Computed values

According to PBEsol, rhombohedral Zr₃Sn₃N₈ [No. 146] (remark: doubtful) has a hole effective mass (harmonic mean over directions) of 3.764 m_0.

At the r2SCAN level, monoclinic La₂ScAlO₆ [No. 12] (using the La₂LuAlO₆ cell parameters) shows a hole effective mass (harmonic mean over directions) of 1.445 m_0.